crystal	symmetry	case	theory	remark	relaxation volume [Å^3]
Mo2C	Pbcn	S trapped at a vacancy of Mo, S next to 4 Mo and 2 C, host C displaced off the lattice sites	r²SCAN	rough, from a coarse k-mesh	3.6